First-principles data

Carbon-site germanium in HfZrCN [R3m] (1/7 substitution) was studied in DFT-PBEsol, where its DOS within ~0.4 eV of EF equals 0.252 states/eV per atom.